Crystal  Symmetry  System  Functional  Remark  Result
Mg+Mo co-substituted HfO₂ with the tetragonal P42/nmc structure (cation-site fractions: 6.25% Mg, 6.25% Mo)  -  fully relaxed, single Hf₂₈Mg₂Mo₂O₆₄ SQS  r2SCAN+rVV10  the tetragonal cell is distorted, and is tetragonal only on average  volumetric mass density 9.843 g/cm3; effective polar phonon frequency ω_eff 246 cm⁻¹
a free-standing (0001) film of 6 cation layers cut from wurtzite (P63mc) ZnO  -  2×2 cell, with 4 × (F⁻ added on the positive face and H⁺ added on the negative face) per 36 Å² cell  r2SCAN on r2SCAN+rVV10 geometries  not checked against measurements; the relaxation didn't fully converge; unsure, as the film's gap is nearly or fully closed in r2SCAN+rVV10; without spin, though a triplet is lower in r2SCAN+rVV10; some molecules are loosely bound and turn easily; sensitive to the arrangement of H  electron potential energy in vacuum outside the positive polar surface minus that outside the negative one 4.62 eV
brookite TiO2 with 2 Ca for Ti and 2 O vacancies in 8 formula units  -  most stable of the configurations tested, unstressed  DFT (LDA)  the same calculation in r2SCAN+rVV10 missed its lab check; the rutile cell is probably only metastable; the rutile cell is partly reconstructed; the brookite cell is probably only metastable; the brookite cell is partly reconstructed; these methods wrongly put other TiO2 phases below rutile; the brookite cell's phonons weren't tested  energy relative to rutile -142.3 meV per formula unit
monoclinic zirconia  -  Cl_{O}-Si_{Zr} associate, charge 0, spin 1/2, on the O site with 3 Zr at a mean 2.09 Å, about C1 symmetry, nucleus: Zr with 6 O at 2.11 to 2.30 Å and 1 Cl at 2.54 Å, with the most spin  DD-PBE0 on HSE06 geometries  this charge is never the stable one  spin density integrated over the atom's Voronoi cell 0.341 electrons
fcc Cu(111) / 1 atomic plane of rock-salt TiN(001) / fcc Cu(111) junction  -  layers given from bottom to top, coincidence supercell of 5:3:5 surface cells, strain ≤ 2.3%, close-packed directions rotated by 14° then 14° from one crystal to the next, both leads in the same orientation  DFT-r2SCAN  this method missed its lab check; an idealized interface  work of adhesion Wad between the bottom Cu layer and the TiN 1.67 J/m^2
H-covered 4H-SiC(0001̄) face (H:C = 1:1 in the top layer) after 6.1 H per nm² are replaced by Br  -  removal of one surface atom as SiBr4(g), simulation cell with a 0.98 nm² cross-section parallel to the surface  HSE06//r2SCAN+rVV10  not checked against measurements; an upper bound; on the hexagonally stacked one of this polytype's two terraces  E_rem, lowest value among the sites found, any ligands sourced from the surface 3.26 eV
In-Ga-O in the amorphous phase (In:Ga at. ratio 1:5)  -  Ga atom (with a share of the trapped electrons; neighbours O at 1.87, 1.88 and 1.91 Å; nearest metal Ga at 2.38 Å; 4.16 Å from the defect) at interstitial H (charge -1; as a hydroxyl; nearest metals Ga at 2.6 Å, Ga at 2.6 Å, Ga at 2.8 Å, Ga at 2.8 Å and In at 3.0 Å)  r2SCAN ΔSCF  not checked against measurements; a learned potential made the glass; the structure isn't a minimum in HSE06; metals trap two of the electrons, and in HSE06 such forms are almost never as stable as charge +1; includes a lasting rearrangement of the glass; without the cell's charged background, about 0.2 eV higher per unit of positive charge  Ga 2p binding energy relative to the average for gallium in the defect-free film -0.43 eV
•Ga≡As3 defect near the HfO₂/GaAs(110) interface  -  1.0 Å into the GaAs from interface 2, the lower (110) face of GaAs against HfO2, total charge 0, reaction: Ga• + HCl → Ga-Cl + H  DFT-r2SCAN  one path at one site in one model; the released atom ends up bonded, not free; only H's modes are counted; not checked against measurements  ΔE_ZPE‡ (forward, H) -0.129 eV; change in forward barrier height due to zero-point energy, deuterated -0.092 eV; ZPE(transition state) − ZPE(final state) for hydrogen -0.081 eV; ZPVE correction to the reverse reaction barrier with D -0.057 eV; reaction-energy shift from zero-point motion for ¹H -0.049 eV; change in reaction energy due to zero-point energy, deuterated -0.034 eV
Zn-O bond-breaking reaction between HBr and Zn(OH)(H₂O)₂-OZn(OH)(H₂O)₂ in water (model cluster for oxides of In, Ga, Zn or Sn, including IGZO and ITO)  -  with 3 extra waters treated explicitly, 1 mol L⁻¹ preassembled etchant, metal first coordinates the incoming group  LC-ωPBE-D3(BJ)/SMD//B3LYP-D4  this method missed its lab check; includes the metal's uptake of water; the metal may hold too few waters; forms with a further bridge, which can be much lower, were left out  relative Gibbs energy of TS1 (Zn-Br formation, 25 °C, separated reactants taken as zero) -45.9 kJ/mol
Sc at the coincidence boundary between Cu (111) and Ru (0001)  -  most stable solute site, one solute atom every 0.72 nm², 13:12 match of surface cells, rotated 16.1°, Ru strained -2.7% and -2.7% in-plane  DFT-r2SCAN  an idealized interface, with no sites tried inside the Ru  d_min(Sc-Ru) at the Sc solute 2.40 Å; d_min(Sc-Cu) at the Sc solute 2.61 Å; q_Bader of the Sc solute 1.49 e; atomic volume of the Sc solute (Voronoi) 13.8 Å^3
α-cristobalite SiO₂(101) surface with 4.9 single silanol groups per nm²  -  P atom (in C4H12N2P; bonded to 2 N, and to O of the surface) of the adsorbed product of the step O-H* + P(NMe2)3 → O-P(NMe2)2* + HNMe2, surface coverage 0.61 nm⁻²  r2SCAN ΔSCF on r2SCAN+rVV10 geometries  not checked against measurements; the product may have lower forms  core-level P 2p3/2 binding-energy shift (relative to P bonded to 3 N in gaseous P(NMe2)3) 1.43 eV; initial-state part of the P 2p3/2 shift (relative to P bonded to 3 N in gaseous P(NMe2)3) 1.96 eV; final-state (screening) part of the P 2p3/2 shift (relative to P bonded to 3 N in gaseous P(NMe2)3) -0.53 eV
initially bare GaAs(110), then modified (added Cl: 1.5 per nm²)  -  recoil ejection of GaCl from the surface, kick along the outward normal to the group GaCl as a whole, which has 3 Ga-As bonds to the surface and whose Ga lies 1.79 Å below the highest atom, 1.35 nm² cell at 0 K  DFT-r2SCAN  -  mean gallium-arsenic bond length to the surface before the kick 2.48 Å; Ga-Cl bond length within the group before the kick 2.18 Å; initial net Bader charge of the group 0.32 e; Bader charge on the kicked Ga atom before the kick 0.93 e; mean Bader charge ⟨q_As⟩ of its bonding partners before the recoil -0.45 e
amorphous phase of In-Ga-Zn-O with 1:4:1 cation stoichiometry  -  O atom (bonded to 1 In, 1 Ga and 1 Zn; to 1 In, 1 Ga and 2 Zn without the defect; 1.99 Å from the defect) at an O vacancy (charge +2; the missing O was bonded to 1 In and 3 Ga; nearest metals Ga at 2.1 Å, Ga at 2.2 Å, Ga at 2.3 Å, In at 2.5 Å and Ga at 3.1 Å)  HSE06 on r2SCAN geometries  such values missed their lab check; a learned potential made the glass; includes a lasting rearrangement of the glass  NQCC C_Q for ¹⁷O 5.43 MHz
N on Si's site with added H near the interface of pseudomorphic Si0.75Ge0.25 on Si(001)  -  at a depth of 7.9 Å in the Si₀.₇₅Ge₀.₂₅ from interface 1  DFT-HSE06  one site in one model; this method missed its lab check  isotropic part of the 73Ge hyperfine tensor at the atom with the largest spin, charge state +1 -26.2 MHz
Al₄Sb₃As  P4̄3m  O_{Sb}, ordered alloy, chemical potentials referenced to the elemental phases  DFT-HSE06  not checked against measurements  formation energy ΔEf with the Fermi level at the center of the bandgap -1.59 eV; favored charge state for the Fermi level at the gap center -1 e; E_f(q = +1, EF = E_VBM) -2.08 eV; E_f(q = -1, EF = E_VBM) -0.88 eV
monoclinic hafnium oxide  P2₁/c  C_{O}-Si_{Hf} associate, O sublattice position coordinated by 4 Hf atoms, mean separation 2.20 Å, total spin magnetization 0 μB (charge state +2), 1 μB (charge state +1), metastable state of the +2 defect  r2SCAN + one-dimensional multiphonon theory with HSE06 coupling  it has rearranged away from the named sites; one charge is never the lowest (negative U); the host also self-traps holes; such values missed their lab check badly, and real capture can be far faster  direct non-radiative multiphonon capture cross-section for holes at 300 K, defect initially in charge state +1 1.4e-18 cm²
indium phosphide (InP)  F4̄3m  In-core undissociated 60° dislocation with Si on the P site,, Burgers vector 1/2⟨110⟩, line along ⟨110⟩, glide plane (111), core structure: glide set, with a 5/7 ring and a single period, one defect per 16.7 Å of line  HSE06 on r2SCAN geometries  not checked against measurements  most stable charge state at the dislocation core with the Fermi level at mid-gap -1 e; most stable charge state in the bulk with the Fermi level at mid-gap -1 e; ε(0/-1) − E_VBM in the bulk 0.14 eV
α-gallium oxide  R3̄c  Auᵢ, chemical potentials referenced to the elemental phases  rev-vdW-DF2 with HSE06 band edges  a lower state may be missing; not checked against measurements  formation energy ΔEf with the Fermi level at the center of the bandgap 6.80 eV; favored charge state for the Fermi level at the gap center 1 e
reaction Rh(CH2CHCHCH2)(Cp)* → Rh(Cp)* + CH2CHCHCH2* on Rh(211) precovered with 7.9 NH per nm²  -  1.78 nm² of surface per periodic cell  RPBE//rev-vdW-DF2  -  energy of the activated complex relative to the reactant in the gas phase 2.36 eV
Si–Si bond oxidation by H₂O₂ in the presence of HCl in water (SiH(OH)₂-SiH₃ cluster model of Si)  -  +3 explicit H2O, [preassociated etchant] = 1 M, stepwise oxidation  LC-ωPBE-D3(BJ)/SMD//B3LYP-D4  this method missed its lab check; the change with temperature is unreliable  log10 of the Eyring rate constant per bond (s⁻¹) at 80 °C and 1 M preassociated etchant -5.2
a (100) superlattice of anatase TiO2 and ZrO2  -  3 and 1 cation planes in turn, stress-free, space group P21/m  r2SCAN+rVV10  not checked against measurements  mean distance between titanium and its coordinating neighbours 1.955 Å; shortest nearest-neighbour bond length at Ti sites 1.868 Å; effective coordination number (ECoN) of Ti 5.8; maximum Ti displacement from the ideal position 0.09 Å; mean distance between zirconium and its coordinating neighbours 2.054 Å; shortest nearest-neighbour bond length at Zr sites 2.010 Å
oxygen vacancy near the GeO₂/Ge(111) interface  -  3.0 Å deep in the a-GeO₂ layer measured from interface 1, bonded to 2 Ge  DFT-HSE06  one site in one model  spin-only total magnetic moment of the supercell, charge state +2 0.00 μB; d(Ge–Ge), shortest across the vacancy in the +2 charge state 5.52 Å
antipolar orthorhombic (Pbca) Hf0.5Zr0.5O2 with Lu on 6.25% of the cation sites and compensating vacancies on 1.56% of the O sites  -  clamped to the polar phase's (001) plane at +2% biaxial strain, in its own lowest orientation, one quasi-random Hf15Zr15Lu2O63 cell  r2SCAN+rVV10  -  O effective coordination number 3.4; average bond length lav of O 2.153 Å
Si(100)-(2×1) surface made up of H–Si–Si–OH dimers with all OH groups on one side of the row  -  band of the symmetric Mo-O stretch of O bonded to Mo and Si (mixed with the Si-O stretch of O bonded to Mo and Si; one mode per cell) at the reacting site after the step O-H* + O-MoO2Cl* → (O)2MoO2* + HCl (earlier: MoO2Cl2 binds at O-H and loses Cl as HCl), cell covering 1.2 square nanometres  rev-vdW-DF2  not checked against measurements; the product may have lower forms  IR intensity per cell with the field normal to the surface 1.9 km/mol
the gas-phase ligand exchange Ni(CH2CHCH2)Cp + Al(C2H5)3 → Ni(C2H5)Cp + Al(CH2CHCH2)(C2H5)2  -  -  transition-state theory with Eckart tunneling on r2SCAN-D4//ωB97X-D3(BJ)  not checked against measurements; spin-contaminated; another path may be far faster  log10 k_HPL at 100 °C (k in cm³/molecule/s) -29.1; log10 k_HPL at 200 °C (k in cm³/molecule/s) -26.3; log10 k_HPL at 300 °C (k in cm³/molecule/s) -24.4; log10 k_HPL at 400 °C (k in cm³/molecule/s) -23.1
bixbyite indium oxide  Ia3̄  Ru_{In}, In site in a shell of 6 O, mean radius 2.18 Å, charge states +1 and 0 with net moments of 2 μB and 1 μB respectively  HISS  the carrier changes its orbital on the way; a real capture probably passes through an excited state; the host also self-traps holes; from an extrapolated curve; such barriers missed their lab check, and real ones can be far lower  ΔEb for hole capture, q = 0 (classical, from potential energy curves along the configuration coordinate) 1.08 eV
In-Zn-O in the amorphous phase (In:Zn at. ratio 1:5)  -  O atom (bonded to 4 Zn; 3.85 Å from the defect) at interstitial H (charge -1; as a hydroxyl; nearest metals Zn at 2.3 Å, Zn at 2.3 Å, Zn at 2.5 Å, Zn at 2.5 Å and In at 2.6 Å)  HSE06 on r2SCAN geometries  such values missed their lab check; a learned potential made the glass; it may ionize in a larger cell; metals trap two of the electrons, and in HSE06 such forms are almost never as stable as charge +1  NQCC C_Q for ¹⁷O 4.35 MHz
amorphous Ru₅₀Ti₅₀ with one Ru atom replaced by Si  -  unweighted average over sites  DFT-r2SCAN  not checked against measurements; a learned potential made the glass; sites were chosen for an easy hop of the host's atom  E_bind to an adjacent Ru vacancy (> 0 for attraction) -0.11 eV; Em (hop into adjacent Ru vacancy) 0.58 eV
1st intermediate of aq. Zr-O cleavage by HF (Zr(OH)₂F-OZr(OH)₃, cluster model for ZrO₂)  -  3 further explicit waters, etchant at 1 mol/L, a path on which the metal first binds the new group; at this point: with the bond whole and a new group other than water on the metal  B3LYP-D4/C-PCM  -  Zr–O distance to the leaving group 2.000 Å
Zr-doped zinc-blende Zn₀.₆₇Mg₀.₃₃O (2.08% of cation sites) with 2.08% compensating cation vacancies  -  fully relaxed, single Zn₃₀Mg₁₆ZrO₄₈ SQS  DFT-PBEsol  not checked against measurements  a 4.566 Å
C-type yttrium oxide  -  Ca_{Y}-Hᵢ associate, charge -1, spin 1/2, on the Y site with 6 O at a mean 2.28 Å, about C1 symmetry, nucleus: O with 4 Y at 2.25 to 2.32 Å, 2.76 Å from the atom with the most spin  DFT-HSE06  this charge is never the stable one  a_iso(¹⁷O) -6.65 MHz; uniaxial hyperfine constant b of the oxygen-17 nucleus (A∥ = a + 2b) -4.17 MHz; CQ(¹⁷O) -0.76 MHz; asymmetry parameter η 0.61; spin density integrated over the atom's Voronoi cell 0.023 electrons; s-projected spin magnetization within the atom's PAW sphere 0.001 electrons
RhCl3 adsorbed on Al/Rh-terminated RhAl(110) precovered with 3.0 CH3CH(CH2)CH3 per nm²  -  1.01 nm² cell  rev-vdW-DF2  the layer rearranges into a higher form than its reference, and a lower one may exist; an adsorbed state may be short-lived; it may split as it lands  net Bader charge of the adsorbate -1.56 e; work-function difference between the surface with and without the adsorbate 0.84 eV; highest harmonic vibrational frequency of the adsorbate 303 cm⁻¹